Computed values

## CH2CHCH(CH2)O adsorbed on Ir(111)
rev-vdW-DF2 results
shortest bond from adsorbate C to surface Ir: 2.12 Å
shortest bond from adsorbate O to surface Ir: 1.97 Å
longest C-C bond length within the adsorbate: 1.53 Å
C-O bond length within the adsorbate: 1.42 Å